compound	space group	system	functional	(0/-) level relative to the valence band maximum [eV]	(0/-) level's depth below the conduction band minimum [eV]
Si2SeS3	Cm	Se vacancy	HSE	3.34	0.15